First-principles data

crystal  space group  system  functional  remark  result  experiment
GdTe3  -  sheet  HISS  -  density of states N(E) averaged over approximately EF ± 0.4 eV 0.158 states/eV per atom; largest atomic spin magnetic moment 7.088 μB  -
stannite-type Cu2HgGeS4  -  B substituting for Cu, 1 in 8  DFT-PBEsol  -  calculated maximum gap around the Fermi energy 0.270 eV; calculated occupied-unoccupied gap 0.270 eV  undoped Cu2HgGeS4 (high-temperature orthorhombic, Pmn21): band gap = 1.6 eV
Ti3MnFe2  P4/mmm, tetragonal  neutral Vac(Ti) center (next to 8 Fe), 24-atom cell  DFT-PBEsol  doubtful  total magnetization of the cell 4.751 μB  -
InCrO2  R-3m  -  DFT-PBEsol  doubtful: the moment doesn't fit the electron count, so bands are partly filled on this k-mesh  density of states N(E) averaged over approximately EF ± 0.4 eV 0.368 states/eV per atom; spin polarisation in the vicinity of the Fermi level 72.18 %; largest atomic spin magnetic moment 2.467 μB  -
ScNiAl  P31m, trigonal  neutral Vac(Ni) center (9-fold site), 27-atom cell  DFT-HSE06  -  density of states N(E) averaged over approximately EF ± 0.4 eV 0.533 states/eV per atom  -
CuGe2P3  Imm2, orthorhombic  neutral P(i) center, 30-atom cell, from the pure elements  DFT (LDA)  doubtful: it includes the strain energy of another functional's geometry  formation energy E_f 2.44 eV  -
MgCdSSe  Cm, monoclinic  neutral Vac(Se) center (next to 3 Cd and 1 Mg), 36-atom cell  DFT-PBEsol  -  calculated maximum gap around the Fermi energy 1.774 eV; calculated occupied-unoccupied gap 1.774 eV  -
ordered MgBr0.5I1.5  Pm, monoclinic  two-dimensional (2D) nanosheet, 3 layers  HSEsol  -  calculated band gap 4.51 eV  -